Al3Ca3Ge2Pd in P31m, arsenic-for-germanium substitution, 1-in-6 replacement by SG4 (remark: doubtful: it includes the strain energy of another functional's geometry) => energy of substitution -0.9 eV
Ag2Au6Zn3 in C2/m, magnesium-for-silver substitution, 1-in-6 replacement by PET-MAD-S 1.6 (machine-learned potential) => energy of substitution -1.2 eV
CoNa4O4 in P-1, chlorine-for-oxygen substitution (site 4 of 4), 1-in-16 replacement by r2SCAN (remark: not the ground state) => energy of substitution 0.3 eV
BeP4Si2Zn in I-4, bismuth-for-zinc substitution, 1-in-5 replacement by HSE06 (remark: doubtful: it includes the strain energy of another functional's geometry) => energy of substitution 4.2 eV
C4Hf3V in Pm-3m, zirconium-for-hafnium substitution, 1-in-12 replacement by PBEsol => energy of substitution 0.2 eV
Ti2CoGa in P4/mmm, Pd substituting for Co, 1 in 8 by MACE-MPA-0 (machine-learned potential) => energy of substitution 0.0 eV
TiAl3-type Pd3Ta, rhodium-for-tantalum substitution, 1-in-9 replacement by r2SCAN => energy of substitution 1.8 eV
Cu2ZnSnSe4 in I-42m, C substituting for Se, 1 in 16 by TM (remark: doubtful: it includes the strain energy of another functional's geometry) => energy of substitution 3.6 eV
trirutile O6Ta2V, silicon-for-oxygen substitution (site 1 of 2), 1-in-24 replacement by PBEsol (remark: not the ground state) => energy of substitution 7.8 eV
ordered Ba0.5Ca0.5Te2 in P4/nbm, scandium-for-calcium substitution, 1-in-8 replacement by r2SCAN+rVV10 => energy of substitution 1.2 eV
As2BaP in C2/m, sulfur-for-phosphorus substitution, 1-in-8 replacement by PBEsol => energy of substitution 0.6 eV
zinc-blende AlP in F-43m, Mo substituting for Al, 1 in 27 by PBEsol (remark: doubtful) => energy of substitution 3.1 eV
Ca3Ni2Sn4 in C2/m, Al substituting for Sn (9-fold site), 1 in 16 by HSE06 => energy of substitution 0.3 eV
1T-platinum ditelluride, cadmium-for-platinum substitution, 1-in-9 replacement by HSE06 => energy of substitution 1.5 eV
CSeTiZr in P6_3mc, silicon-for-carbon substitution, 1-in-8 replacement by HSE06 => energy of substitution 1.9 eV
enargite AsCu3S4, nickel-for-copper substitution (site 1 of 2), 1-in-12 replacement by HSE06 => energy of substitution 1.1 eV